First-principles data

one germanium atom incorporated in MnP-type RhSi at the silicon lattice site 2.6 Å below the (011) surface terminated by silicon, unit cell with b < a < c by rev-vdW-DF2 (remark: this method missed its lab check on pure metals) → E_sub (Ge replacing Si, solid Ge and Si as references) 0.68 eV, segregation energy E_seg with respect to the same type of site at a depth of 4.2 Å (negative if this site is favoured) 0.05 eV
the gas-phase silylation SiH2Cl2 + SiH4 → SiH3SiH2Cl + HCl by r²SCAN-D4//ωB97X-D3(BJ) (remark: not checked against measurements) → Δ‡H at 298 K (singlet PES, referenced to separated reactants) 208.1 kJ mol⁻¹
one H substituting for O in amorphous In-Ga-Zn oxide (In:Ga:Zn = 4:2:3), q = -1, d(H–Zn) = 1.74, 1.78 Å, d(H–In) = 2.27 Å, nearest H···O = 2.60 Å by r²SCAN (remark: a learned potential made the glass; this method's wavenumbers just missed their lab check) → highest H vibrational frequency in the harmonic approximation 1305 1/cm, Bader charge of H -0.48 e
otherwise uncovered germanium (001) surface with 2×1 periodicity, reaction GeH3* → GeH2* + H* (decomposition of an adsorbed fragment; the group's H moves to a surface Ge atom that is bonded to its site, and its Ge atom bonds to a surface Ge atom that is bonded to its site) at neighbouring atoms of two dimers in one row (Ge-GeH3 and Ge-H), in-plane supercell area 2.56 nm² by rev-vdW-DF2//r²SCAN+rVV10 (remark: r2SCAN+rVV10 missed its lab check on barriers; a state with two lone dangling bonds may have a lower, spin-polarized form) → energy barrier 0.47 eV, barrier for the reverse reaction 0.26 eV
F atom transfer from adsorbed SiF3N(CH3)2 to the Si-terminated TaSi2(10-12) surface, leaving SiF2N(CH3)2* by RPBE//rev-vdW-DF2 (remark: DFT didn't follow the whole path) → apparent activation barrier, referenced to the gas-phase reactant 1.26 eV
D022 Al3Hf (I4/mmm), (101) top surface, current in that plane and perpendicular to [010], single crystal with fully diffuse surfaces, D022 structure by r²SCAN + a Boltzmann size-effect model (remark: not checked against measurements; its bulk resistivity comes from a calculation that missed its lab check) → electrical resistivity as a 5 nm thin film at 295 K 24.9 μΩ cm, electrical resistivity as a 10 nm thin film at 295 K 17.6 μΩ cm, electrical resistivity as a 20 nm thin film at 295 K 13.7 μΩ cm
amorphous In-Ga-Zn-O (In:Ga:Zn = 2:1:2), O atom (of a hydroxyl; neighbours In at 2.21 Å (which has 5 O), In at 2.25 Å (6 O); H at 0.968 Å; 0.97 Å from the defect) at interstitial H (charge -1; as a hydroxyl; nearest metals In at 2.6 Å, In at 2.6 Å, Zn at 2.7 Å, Zn at 2.8 Å and Zn at 3.0 Å) by r²SCAN ΔSCF (remark: a learned potential made the glass; it may ionize in a larger cell; metals trap two of the electrons, and in HSE06 such forms are almost never as stable as charge +1; includes a lasting rearrangement of the glass; without the cell's charged background, about 0.2 eV higher per unit of positive charge) → E_B(O 1s) − ⟨E_B(O 1s, defect-free film)⟩ 1.23 eV
abstraction Ga(CH3)3(g) + Cl(g) → Ga(CH2)(CH3)2(g) + HCl(g) by transition-state theory with Eckart tunneling on CCSD(T)//ωB97X-D3(BJ) (remark: this method's rates of abstraction were about tenfold off measurements; overstated, as the saddle lies below the reactants; the pair may be trapped as a complex; its basis overbinds saddles with such heavy atoms, so the barrier is probably too low) → base-10 logarithm of the limiting high-pressure rate constant k_∞ in cm³ molecule⁻¹ s⁻¹ at 100 °C -9.8, base-10 logarithm of the limiting high-pressure rate constant k_∞ in cm³ molecule⁻¹ s⁻¹ at 200 °C -10.1, base-10 logarithm of the limiting high-pressure rate constant k_∞ in cm³ molecule⁻¹ s⁻¹ at 300 °C -10.3, base-10 logarithm of the limiting high-pressure rate constant k_∞ in cm³ molecule⁻¹ s⁻¹ at 400 °C -10.5
B solute at the Rh(111)∥BLG coincidence-lattice interface, most stable interstitial site, one solute atom per 0.81 nm², matched at 13:16 surface cells, rotated by 13.9°, graphene strained by -1.6% and -1.6% by r²SCAN+rVV10 (remark: not checked against measurements; an idealized interface, with no sites tried inside the graphene) → energy of the segregated solute minus that of the solute on an interstitial site in bulk Rh -0.49 eV
the gas-phase dissociation ZrCl3(acac) → ZrCl2(acac) + Cl, acac: acetylacetonato by PBE0-D3(BJ)//ωB97X-D3(BJ) (remark: not checked against measurements) → bond dissociation energy at 0 K 4.10 eV
reaction [In(H2O)6]³⁺ + C3H5NO2S²⁻ ⇌ [In(C3H5NO2S)(H2O)4]⁺ + 2 H2O in aqueous solution, ligand, in any protonation state: L-cysteinate by ωB97M-V/C-PCM//B3LYP-D4 with no outer waters (remark: the same calculation in ωB97M-V/SMD missed its lab check) → log10 of the complex formation constant at 25 °C 47.9
Rh(EtCp) adsorbed on Rh(211) by optB88-vdW//rev-vdW-DF2 (remark: the same calculation in rev-vdW-DF2 missed its lab check) → formation energy E_f with respect to solid rhodium and gaseous CH4 and H2 4.71 eV
hydroxylated rutile SnO2(110), with 4.7 terminal OH and 4.7 bridging OH per nm², reaction O-H* + Sn(NMe2)4 → O-Sn(NMe2)3* + HNMe2 (first ligand exchange), 1.29 nm² cell by HSE06-D3(BJ)//r²SCAN+rVV10 (remark: not checked against measurements; charge probably enters the slab's conduction band, so it's sensitive to the k-mesh and method; sensitive to the slab's thickness) → reaction energy at the most stable site found, from separated reactants to separated products -1.26 eV
F* on Si-terminated PtSi(011) (lattice axes b < a < c) by detailed balance with unit sticking on r²SCAN+rVV10//rev-vdW-DF2 (remark: the same calculation in rev-vdW-DF2 missed its lab check on binding energies) → log10(k_des/s⁻¹) at 200 °C -45.6, log10(k_des/s⁻¹) at 300 °C -35.1, log10(k_des/s⁻¹) at 400 °C -27.7
a-InGaZnO4 obtained at a quenching rate of 270 K ps⁻¹, O atom (bonded to 1 In and 2 Ga; 3.12 Å from the defect) at interstitial H (charge +1; as a hydroxyl; nearest metals Zn at 2.3 Å, Zn at 2.4 Å, Ga at 2.5 Å, Ga at 2.8 Å and In at 3.2 Å) by LAK on r²SCAN geometries (remark: such values missed their lab check; a learned potential made the glass) → ¹⁷O NMR quadrupolar coupling parameter C_Q 3.68 MHz
Cu interstitial in a-Si4O5N2, charge: +1, configurational average over supercells by r²SCAN (remark: a learned potential made the glass) → Bader charge of Cu in the initial-state minimum before the hop 0.61 e, M_tot at the migration IS 0 Bohr magnetons, nearest-neighbor distance of Cu in the initial state of migration 1.88 Å, E_strain of the glass (initial state of migration) 0.70 eV